At the PBEsol level, B substituting for C (site 1 of 3) in Zr6C5O in C2/m (1 in 20) shows a DOS near E_F (about ±0.4 eV) of 0.218 states/eV per atom.
At the LDA level, Nb at the Ta position in strontium metatantalate in P4/mmm (1/8 substitution) (remark: doubtful: it includes the strain energy of another functional's geometry) shows a substitution energy E_sub of 0.94 eV.
At the MS0 level, SrCaMg₂Hg₄Al₄ in C2/m (remark: doubtful: it includes the strain energy of another functional's geometry) shows a formation energy per atom of -0.38 eV per atom.
At the HSE06 level, P at the Sb position (site 2 of 4) in CdAl₄Sb₄S in Cm (1/12 substitution) shows a substitution energy E_sub of -0.56 eV.
According to r²SCAN, Au₅AgGa₂ in I4/mcm has a lattice constant a of 7.075 angstrom and a cell length c of 11.03 angstrom.
At the r²SCAN level, Sr₂Ca in I4/mmm shows a DOS near E_F (about ±0.2 eV) of 1.265 states/eV per atom.
According to PBEsol, Pt7Ag5 in Pmm2 has a DOS near E_F (about ±0.4 eV) of 0.755 states/eV per atom.
According to mBEEF, Ti at the Sc position in ScRhZn₄ in F4̄3m (1/4 substitution) has a M_tot per cell of 1 μ_B and a maximum local spin moment of 1.065 μ_B.
At the HSE06 level, a neutral Zn self-interstitial in CdZn₅SSe₅ in Cm (36-atom supercell, referenced to the pure elements) shows a ΔE_f of 2.59 eV.
According to PBEsol, titanium monotelluride in P6̄m2 has a calculated band gap of 0.00 eV.
At the r²SCAN+D3(BJ) level, a neutral S-on-Se antisite (site 1 of 2) in Se₂S in P2₁ (S-rich environment, 48 atoms per supercell) shows a ΔE_f of -0.08 eV.
According to LDA, Pb at the Ir position in IrCuAl₂ in Cmme (1/8 substitution) has a DOS near E_F (about ±0.4 eV) of 0.279 states/eV per atom.
According to GAM, the (0001) surface plane of Au₂Zn₃ in P3̄m1 (10.6 Å thick) (remark: doubtful: it includes the strain energy of another functional's geometry) has a γ_surf of 0.62 J/m².
According to CHGNet 0.3.0 (machine-learned potential), the (001) surface of PdIn4 in P4/nbm (5.8 Å film) has a γ_surf of 0.11 J/m².
At the HSE06 level, MgLa₂CBi in P4/mmm shows a DOS near E_F (about ±0.4 eV) of 0.357 states/eV per atom.
At the HSE06 level, CsRbPdS2 in Imm2 shows a formation energy per atom of -1.01 eV per atom.
At the r²SCAN+rVV10 level, Pd substituting for Ni (site 2 of 2) in Co7Ni2Cu in P3m1 (12.5% Pd) shows a DOS near E_F (about ±0.4 eV) of 0.710 states/eV per atom, a spin polarization near E_F of -64.04 %, a M_tot per cell of 55.66 μ_B and a maximum local spin moment of 1.920 μ_B.
According to MS1, the (101̄0) surface plane of Sc₄Au₃Sn in R3̄m (6.9 Å thick) has a DOS near E_F (about ±0.2 eV) of 0.754 states/eV per atom.
At the r²SCAN+SOC level, the (101̄0) surface plane of Mg₃Y₂Cu in P6₃/mmc (15.2 Å thick) shows a DOS near E_F (about ±0.2 eV) of 0.837 states/eV per atom.
At the LDA level, MoNiP in Pnma shows a DOS near E_F (about ±0.4 eV) of 0.753 states/eV per atom.
According to PBEsol, Si₅C₃ in P3m1 has a DOS near E_F (about ±0.4 eV) of 0.226 states/eV per atom.
At the r²SCAN+D3(BJ)-ATM level, the (110) surface plane of VNbO₄ in C2/m (7.3 Å thick) (remark: doubtful: it includes the strain energy of another functional's geometry) shows a γ_surf of 0.93 J/m².
According to r²SCAN+SOC, ZrTi₂C₃ in I4/mmm has a DOS near E_F (about ±0.4 eV) of 0.138 states/eV per atom.
According to r²SCAN, Sc₂SiSe in Cmcm has an atomic volume of 19.2 Å³/atom.
According to PBEsol, the (110) surface plane of chalcopyrite CdSnSb₂ (13.8 Å thick) has a CBM depth below vacuum of 4.39 eV.
At the r²SCAN+D3(BJ) level, CaMg₈Rh₄ in C2/m shows a DOS near E_F (about ±0.4 eV) of 0.490 states/eV per atom.
According to r²SCAN, a (001) slab of RbAgS₃ (about 10 Å thick, orientation given in the ordered crystal's axes, with selenium in place of the outermost sulfur) has a VBM depth below vacuum of 4.83 eV.
At the r²SCAN level, In at the Mg position in MgPtO₃ in R3c (1/8 substitution) shows a lattice constant a of 5.197 angstrom, a cell length c of 13.83 angstrom, an average bond length at the dopant site (6 nearest neighbors) of 2.158 angstrom and a volume change per atom of 2.440 %.
According to PBEsol, the (100) surface plane of ScZr₂Ni₂ in P4/mbm (10.9 Å thick) has a work function Φ of 3.90 eV.
At the r²SCAN level, a (001) slab of TiPdP (around 11 Å in thickness, indices relative to the ordered structure's axes) shows a work function Φ of 3.84 eV.
At the r²SCAN level, the (101) surface plane of YCu₄Zn₂ in I4/mmm (7.8 Å thick) shows a work function Φ of 4.59 eV.
According to HSE12s, a (100) slab of Fe₂CoPdNi₂ (about 11 Å thick, orientation given in the ordered crystal's axes, with iridium in place of the outermost nickel) has a DOS near E_F (about ±0.2 eV) of 0.284 states/eV per atom, a spin polarization near E_F of -18.64 % and a maximum local spin moment of 3.539 μ_B.